Calculated properties

- RbHClF (Pmn21): DFT-r2SCAN calculated smallest direct gap 6.00 eV
- monoclinic Ti$_2$K$_6$O$_7$ (P2$_1$/c): DFT-HSE06 calculated smallest direct gap 5.13 eV
- rhombohedral SrLi$_4$Sb$_2$ (R$\bar{3}$m): DFT-HSE06 calculated smallest direct gap 2.06 eV
- orthorhombic SrCsBr$_3$ (Pnma): DFT-r2SCAN calculated smallest direct gap 5.31 eV